Calculated properties

Calculations on La2YNi2B2N3 (I4/mmm) with DFT (PBEsol) yield a calculated E_g of 0.00 eV.
With rev-vdW-DF2, we obtain for orthorhombic CHf3Sb (100) (Cmcm, #63) (7.0 Å thick layer) a DOS within ~0.2 eV of E_F of 0.737 states/eV per atom.
With DFT (PBEsol), we obtain for S substituting for O (4-fold site) in GdNiO3 (Pnma) (1 in 24) a DOS within ~0.4 eV of E_F of 0.356 states/eV per atom, a spin polarisation near the Fermi level of -6.18 % and a largest on-site spin moment of 6.867 μ_B.
Calculations on the (100) surface of Pt5Sn (Cmmm) (10.0 Å film) with optB86b-vdW (remark: doubtful: it includes the strain energy of another functional's geometry) yield a surface energy of 1.82 J/m2.
With HISS+SOC, we obtain for monoclinic AgLaSe3Sr (100) (P2_1/m, #11) (15.3 Å thick layer) an electron affinity χ of 3.77 eV.
With SG4, we obtain for a cadmium atom occupying an indium lattice site (next to 3 As and 1 P) in monoclinic As3GaIn4P2 (C2, #5) (on 1 of 12 sublattice sites) (remark: doubtful: it includes the strain energy of another functional's geometry) a substitution energy E_sub of 0.89 eV.
With HISS, we obtain for Au3CuIn2Sn6 (P-3m1) a calculated E_g of 0.00 eV.
With r2SCAN meta-GGA, we obtain for orthorhombic CrIr2 (001) (Cmcm, #63) (8.5 Å thick layer) a ⟨d_NN⟩ of 2.543 Å, a height difference between the highest and lowest nuclei in the film of 6.415 Å and a smallest interatomic separation of 2.516 Å.
Calculations on Mg3ZnIn (C2/m) with DFT (PBEsol) (remark: without LO-TO splitting) yield a highest optical phonon frequency at Γ of 264 cm⁻¹.
Calculations on cubic Mg2RhZr (F-43m, #216) with r2SCAN meta-GGA yield an a of 6.609 Å.
With DFT (PBEsol), we obtain for a neutral germanium antisite on the palladium site in rhombohedral Ge4PdPt (R-3m, #166) (pure-element reservoirs, 24-atom supercell) a formation energy of 1.67 eV.
Calculations on a neutral chromium antisite on the nickel site (site 3 of 4) in tetragonal CrCu2Ni9 (P4/mmm, #123) (pure-element reservoirs, 48-atom supercell) with DFT (PBEsol) yield a formation energy of 0.35 eV.
Calculations on rhombohedral Al2Ga3P4Sb (R3m, #160) with MACE-MPA-0 (machine-learned potential) yield a bulk elastic modulus of 76 GPa.
Calculations on monoclinic ClHfS2Tl (P2_1/m, #11) with DFT (PBEsol) yield a θ_D^el of 158.1 K.
With HSEsol, we obtain for a vanadium atom occupying a tin lattice site in trigonal HfSe4Sn (P-3m1, #164) (on 1 of 6 sublattice sites) a largest on-site spin moment of 1.512 μ_B.
With PBEsol+DMFT, we obtain for monoclinic FMg3Nb2O7 (Cm, #8) (well-separated dopants) a largest screened d-shell local moment in the paramagnetic phase of 0.855 μ_B and a highest instantaneous on-site magnetic moment of the d electrons of 1.501 μ_B.